Calculated properties

* bare Pt(111), ordered monolayer of the phosphonic acid C6H6F9O3P (R-PO(OH)2 → RPO3H* + ½ H2, R = 1H,1H,2H,2H-perfluorohexyl), 2.5 molecules per nm², 1 per cell: rev-vdW-DF2 (remark: this kind of calculation missed its lab check; such tilts were far too large) angle between the chain axis and the surface normal 63 degrees